Compound, Space group, Method, Result
Ag5TeS6, C2/m, r2SCAN, mean Bader basin volume V_Bader of Ag 17.4 Å3; mean Bader basin volume V_Bader of Te 18.8 Å3; mean Bader basin volume V_Bader of S 21.1 Å3
HgZrSe2, "R-3m, #166", r2SCAN+rVV10, mean Bader basin volume V_Bader of Hg 34.3 Å3; mean Bader basin volume V_Bader of Zr 13.2 Å3; mean Bader basin volume V_Bader of Se 29.9 Å3
Pd3GaBi2, Cmc21, r2SCAN, mean Bader basin volume V_Bader of Pd 19.1 Å3; mean Bader basin volume V_Bader of Ga 14.0 Å3; mean Bader basin volume V_Bader of Bi 24.9 Å3
K3Al4(PO4)2F9, "P21/m, #11", r2SCAN, mean Bader basin volume V_Bader of K 20.6 Å3; mean Bader basin volume V_Bader of Al 3.1 Å3; mean Bader basin volume V_Bader of P 2.7 Å3; mean Bader basin volume V_Bader of O 15.4 Å3; mean Bader basin volume V_Bader of F 13.7 Å3